| Formula | Symmetry | Case | Method | Result |
|---|---|---|---|---|
| one Mn atom on free-standing single-layer h-BN with one missing B atom, under 2% biaxial tensile strain | - | where it lands | r2SCAN+rVV10 | Bader charge of Mn 1.43 e; Hirshfeld moment of Mn 3.62 μB; net spin moment 4 μB; shortest Mn-N distance 1.80 Å |
| Mn adatom on a free-standing 1T-TiS₂ monolayer containing a single top-layer S vacancy | - | where it lands from above | r2SCAN+rVV10 | Bader charge of Mn 1.13 e; Hirshfeld moment of Mn 4.17 μB; net spin moment 1 μB; shortest Mn-S distance 2.26 Å; shortest Mn-Ti distance 2.92 Å |
| Rh | Fm3̄m, No. 225 | Rh-site Mn at the energy barrier top for 1/6[112̄] shear on (111) | DFT (r2SCAN) | Bader charge of Mn (on the site nearest the fault plane) 0.89 e; distance from Mn to its nearest atom (on the site nearest the fault plane) 2.63 Å; Bader charge of Mn (far from the fault) 0.90 e; distance from Mn to its nearest atom (far from the fault) 2.681 Å; relaxation volume (far from the fault) 0.0 Å³ |
| one Mn atom on free-standing monolayer 1H-MoTe2 with O in place of one Te of the upper face | - | where it lands from below | r2SCAN+rVV10 | Bader charge of Mn 0.62 e; Hirshfeld moment of Mn 5.30 μB; net spin moment 7 μB; shortest Mn-Te distance 2.78 Å |
| Pt | Fm3̄m, No. 225 | substitutional Mn solute on the Pt site at a coherent (111) twin boundary | DFT (r2SCAN) | Bader charge of Mn (on the site nearest the fault plane) 1.12 e; distance from Mn to its nearest atom (on the site nearest the fault plane) 2.762 Å; Bader charge of Mn (far from the fault) 1.13 e; distance from Mn to its nearest atom (far from the fault) 2.751 Å; relaxation volume (far from the fault) -1.1 Å³ |
| one Mn atom on substrate-free graphene with a hexagonal six-atom vacancy whose 6 undercoordinated edge atoms are exchanged for N | - | where it lands | r2SCAN+rVV10 | Bader charge of Mn 1.41 e; shortest Mn-N distance 2.13 Å |
| Ru | P6₃/mmc, No. 194 | substitutional Mn solute on the Ru site at a coherent (101̄1) twin boundary | DFT (r2SCAN) | Bader charge of Mn (on the tighter site in the fault plane) 0.66 e; distance from Mn to its nearest atom (on the tighter site in the fault plane) 2.511 Å; Bader charge of Mn (far from the fault) 0.70 e; distance from Mn to its nearest atom (far from the fault) 2.648 Å; relaxation volume (far from the fault) -0.3 Å³ |
| GaSb | F4̄3m, No. 216 | substitutional Mn solute on the Ga site at a coherent (111) twin boundary, a rotation twin, charge -1 | DFT (r2SCAN) | Bader charge of Mn (on the site nearest the fault plane) 0.76 e; distance from Mn to its nearest atom (on the site nearest the fault plane) 2.681 Å; Bader charge of Mn (far from the fault) 0.76 e; distance from Mn to its nearest atom (far from the fault) 2.677 Å |